Computed values

Crystal  Symmetry  System  Method  Distance between the Rh-Rh neighbours that the load stretches most (at 13.8% tensile strain) [Å]
RhSi  P213  B20 structure, in tension along [110], other stresses relaxed  DFT (r2SCAN)  3.437